Crystal	Space group	Case	Theory	Remark	net spin moment [μB per atom]
cubic iridium (Ir)	Im$\bar{3}$m	-	r²SCAN	doubtful	0.8
rhombohedral FeBi$_{2}$ScO$_{6}$	R3	-1.5% axial strain in the [0001] direction	optB88-vdW	not the ground state	0.5
rhombohedral InTiLa$_{2}$O$_{6}$	R$\bar{3}$	-	SCAN	-	0.1
LaMn5As3	Cmcm	-	GGA-PBE	-	0.0
orthorhombic Co$_{3}$RhRu$_{4}$	Pmm2	-	GGA-PBEsol	doubtful	0.3
PdCo2MnNi4	P-4m2	-	GGA-PBEsol	-	1.1
trigonal dipraseodymium trioxide (Pr$_{2}$O$_{3}$)	P$\bar{3}$m1	-1% axial strain in the [0001] direction	GGA-PBEsol	-	0.8
Li3MnNi2O6	C2/m	-	r²SCAN	-	0.5
cubic GaReCo$_{2}$	Fm$\bar{3}$m	-	GGA-PBE	-	0.8
CoNiCu	P3m1	+0.75% biaxial strain in the (10-10) plane	LDA	-	0.7
orthorhombic FeKCl$_{3}$	Pnma	+1.5% biaxial strain parallel to (010)	GGA-PBEsol	-	0.8
monoclinic V$_{3}$CrHgO$_{10}$	C2/m	-	r²SCAN	-	0.1